First-principles data

* Mo2ReS4Se2 (P3m1, no. 156): LDA (VWN) calculated VBM–CBM gap 0.0 eV
* RbBeAs (P63/mmc, no. 194): GGA-PBEsol formation energy per atom -0.3 eV/atom
* Sb3Te4 (R-3m, no. 166): mBEEF calculated VBM–CBM gap 0.0 eV
* EuNi4Sb2 (I4/mcm, no. 140): HSE calculated VBM–CBM gap 0.0 eV